Simulation summary

According to DFT-LDA, ordered ZnS0.5Se0.5 [Cm] (-1% isotropic strain within the (100) plane) has a calculated energy band gap of 1.49 eV. According to GFN1-xTB (tight binding), ordered InP0.25As0.5Sb0.25 [P3m1] (10% unlike-species pairs, P3m1 ordering) has a mean atomic volume of 29.1 Å³ per atom.